Simulation summary

| compound | symmetry | case | theory | remark | energy of formation [eV] |
|---|---|---|---|---|---|
| SiSn | Imm2 | neutral Sn vacancy (site 1 of 3), 30-atom cell, Si-rich | PET-MAD-S 1.6 (machine-learned potential) | - | 1.4 |
| C15 NbCr2 | Fd-3m | neutral Nb-on-Cr antisite, 24-atom cell, Cr-rich | MACE-MPA-0 (machine-learned potential) | - | 0.8 |
| AlGaSr | P-6m2 | neutral aluminum self-interstitial (Al_i), pure-element reservoirs, 24-atom supercell | PBEsol+D3(BJ) | doubtful: it includes the strain energy of another functional's geometry | 0.7 |
| ordered Ga0.5Al0.5Sb | Pm | neutral gallium monovacancy (V_Ga) (site 2 of 3), pure-element reservoirs, 24-atom supercell | PET-MAD-S 1.6+D3(BJ) (machine-learned potential) | - | 2.6 |
| TiSiTaC3 | Imm2 | neutral tantalum monovacancy (V_Ta), pure-element reservoirs, 30-atom supercell | PBE | - | 4.0 |
| titanium monosilicide | Cmmm | neutral hydrogen in an interstitial position (H_i), Ti-rich environment, 32 atoms per supercell | PBEsol | - | 0.6 |
| WMo3N4 | P-3m1 | neutral Mo vacancy (site 2 of 2), 32-atom cell, from the pure elements | PBE | - | -0.1 |
| cuprite cuprous oxide | - | neutral oxygen monovacancy (V_O), O-rich environment, 48 atoms per supercell | PBE+D3 | doubtful: it includes the strain energy of another functional's geometry | 2.2 |
| ordered W0.5Mo0.5N | P3m1 | neutral molybdenum monovacancy (V_Mo), pure-element reservoirs, 36-atom supercell | r2SCAN+SOC | doubtful: it includes the strain energy of another functional's geometry | 1.3 |
| TaNb4N5 | P-6m2 | neutral N vacancy (site 3 of 3), 40-atom cell, from the pure elements | PBE | - | 4.4 |
| θ-alumina | C2/m | neutral oxygen monovacancy (V_O) (site 1 of 3), Al-rich environment, 30 atoms per supercell | LDA | - | 1.4 |
| Cd3Na2S4 | P-43m | neutral sodium monovacancy (V_Na) (site 1 of 2), pure-element reservoirs, 36-atom supercell | PBE | doubtful: it includes the strain energy of another functional's geometry | 1.9 |
| In2BiSbTe6 | - | neutral indium monovacancy (V_In) (site 2 of 2) in a sheet, pure-element reservoirs, 20-atom supercell | PET-OMat-S+D3(BJ) (machine-learned potential) | - | 1.4 |
| MnZr6Te2 | P31m | neutral manganese antisite on the tellurium site (Mn_Te), pure-element reservoirs, 27-atom supercell | MACE-MPA-0 (machine-learned potential) | - | 2.4 |
| MoW2TaS8 | P3m1 | neutral sulfur antisite on the tungsten site (S_W) (site 2 of 2), pure-element reservoirs, 36-atom supercell | PET-OMat-S (machine-learned potential) | doubtful: it includes the strain energy of another functional's geometry | 5.7 |
| Bi2Sb2SeTe5 | - | neutral Bi vacancy (next to 2 Se and 4 Te) in a sheet, 20-atom cell, from the pure elements | PBEsol | - | 2.4 |
| ZnBaPF | P4/nmm | neutral fluorine monovacancy (V_F), pure-element reservoirs, 32-atom supercell | SevenNet-l3i5 (machine-learned potential) | - | 5.1 |
| TiSnBa2O6 | Amm2 | neutral titanium antisite on the barium site (Ti_Ba), pure-element reservoirs, 30-atom supercell | AM05 | doubtful: it includes the strain energy of another functional's geometry | 3.6 |
| Mg3PAs | Pmm2 | neutral arsenic monovacancy (V_As), pure-element reservoirs, 30-atom supercell | PBEsol | - | 3.1 |
| C | C2/m | neutral C vacancy (site 2 of 2), 36-atom cell, from the pure elements | SCC-DFTB+LJ (tight binding) | doubtful: it includes the strain energy of another functional's geometry | 8.2 |
| InAlN2 | P3m1 | neutral Al vacancy, 36-atom cell, from the pure elements | PBEsol | - | 8.7 |
| BaSrTi2O6 | P4mm | neutral Ti vacancy (site 1 of 2), 30-atom cell, from the pure elements | SevenNet-l3i5 (machine-learned potential) | - | 14.0 |
| ZnMn2Te3 | P-3m1 | neutral zinc antisite on the tellurium site (Zn_Te) (next to 6 Mn), pure-element reservoirs, 24-atom supercell | PBEsol | - | 1.5 |
| AlGa2N3 | Cmc2_1 | neutral nitrogen monovacancy (V_N) (site 2 of 3), pure-element reservoirs, 24-atom supercell | WC | doubtful: it includes the strain energy of another functional's geometry | 4.4 |